## gas-phase ion-pair formation e⁻ + SiMe(OH)3 → Si(OH)3⁺ + CH3⁻ + e⁻
CCSD(T)//ωB97X-D3(BJ) results
remark: not checked against measurements
thermochemical onset at 0 K: 10.80 eV

## Ca⁺ formation with allyl radical loss by electron impact in the gas phase (e + Ca(C3H5) → Ca⁺ + C3H5 + 2e)
ωB97M-V//ωB97X-D3(BJ) results
remark: not checked against measurements
thermochemical onset at 0 K: 7.56 eV

## the gas-phase dissociative electron attachment e⁻ + GeF3Br → GeF3 + Br⁻
B2GP-PLYP-D3(BJ)//ωB97X-D3(BJ) results
remark: not checked against measurements
thermochemical onset at 0 K: 0.16 eV

## gas-phase dissociative ionization e⁻ + WEtF5 → WF5⁺ + C2H5 + 2 e⁻
r²SCAN-D4//ωB97X-D3(BJ) results
remark: not checked against measurements
thermochemical onset at 0 K: 10.76 eV

## reaction CHFI₂(g) + e⁻ → CHI₂⁺(g) + F⁻(g) + e⁻
CCSD(T)//ωB97X-D3(BJ) results
remark: not checked against measurements
thermochemical onset at 0 K: 8.78 eV

## dissociative (e,2e) reaction of gas-phase GeClI leading to neutral GeI and the Cl⁺ ion
ωB97M-V//ωB97X-D3(BJ) results
remark: not checked against measurements
thermochemical onset at 0 K: 16.93 eV

## the gas-phase dissociative ionization e⁻ + HfCl3(NH2) → HfCl3 + NH2⁺ + 2 e⁻
PBE0-D3(BJ)//ωB97X-D3(BJ) results
remark: not checked against measurements
thermochemical onset at 0 K: 15.64 eV

## the gas-phase dissociative ionization e⁻ + AlH2Cl → AlHCl⁺ + H + 2 e⁻
r²SCAN-D4//ωB97X-D3(BJ) results
remark: not checked against measurements
thermochemical onset at 0 K: 10.96 eV

## the gas-phase dissociative ionization e⁻ + Ru(CO)3(thf) → Ru(CO)2(thf) + CO⁺ + 2 e⁻, thf: tetrahydrofuran
ωB97M-V//ωB97X-D3(BJ) results
remark: not checked against measurements
thermochemical onset at 0 K: 15.68 eV

## the gas-phase ion-pair formation e⁻ + VO2 → VO⁺ + O⁻ + e⁻
PBE0-D3(BJ)//ωB97X-D3(BJ) results
remark: not checked against measurements
thermochemical onset at 0 K: 11.26 eV

## electron-impact cracking of Re(OH)₂ gas to Re(OH)⁺ + OH + 2e⁻
ωB97M-V//ωB97X-D3(BJ) results
remark: not checked against measurements; includes a large, rough spin-orbit shift; a ground state's spin is unsure
thermochemical onset at 0 K: 12.50 eV

## gas-phase dissociative electron attachment e⁻ + ZnCl(OiPr) → ZnCl + OiPr⁻
CCSD(T)//ωB97X-D3(BJ) results
remark: not checked against measurements
thermochemical onset at 0 K: 2.05 eV

## dissociative (e,2e) reaction of gas-phase PHF₂ leading to neutral PF₂ and the H⁺ ion
B2GP-PLYP-D3(BJ)//ωB97X-D3(BJ) results
remark: not checked against measurements
thermochemical onset at 0 K: 16.63 eV

## gas-phase ion-pair formation e⁻ + Me2SO → CH3S(O)CH2⁺ (rearranged) + H⁻ + e⁻, parent molecule: dimethyl sulfoxide
PBE0-D3(BJ)//ωB97X-D3(BJ) results
remark: not checked against measurements
thermochemical onset at 0 K: 10.95 eV

## gas-phase dissociative ionization e⁻ + Hf(NMe2)(OH)2 → Hf(OH)2⁺ + NMe2 + 2 e⁻
ωB97M-V//ωB97X-D3(BJ) results
remark: not checked against measurements
thermochemical onset at 0 K: 10.31 eV

## dissociative (e,2e) reaction of gas-phase BaCl₂ leading to neutral BaCl and the Cl⁺ ion
ωB97M-V//ωB97X-D3(BJ) results
remark: not checked against measurements
thermochemical onset at 0 K: 18.07 eV